Compound; Space group; Case; Functional; Remark; Free-to-bound emission linewidth at 300 K (hole capture in charge state +1) [eV]
Y₄GeO₈; Pnma; oxygen monovacancy (V_{O}), Wyckoff site 4c, atomic coordinates 0.12, 0.25, 0.78; r2SCAN with HSE06 band edges; further charges may be stable; 0.66